Within r2SCAN, BaO3 (Aea2, no. 41) is found to have a theoretical density of 4.59 g/cm3, a decomposition energy (negative if stable) of 103 meV/atom and an atomization energy per atom of 4.11 eV per atom.
Within optB86b-vdW, SnGe2As3 (P-3m1, no. 164) is found to have a cell volume per atom of 21.1 Å^3/atom.